Simulation summary

Within r²SCAN+rVV10, amorphous Zr54Ta27Hf19 oxide (remark: a learned potential made the glass) is found to have a harmonic heat capacity (100 K) of 0.141 J/(g K), a harmonic heat capacity (150 K) of 0.217 J/(g K), a harmonic heat capacity (200 K) of 0.277 J/(g K), a harmonic heat capacity (250 K) of 0.321 J/(g K), a harmonic heat capacity (300 K) of 0.354 J/(g K) and a harmonic heat capacity (400 K) of 0.395 J/(g K).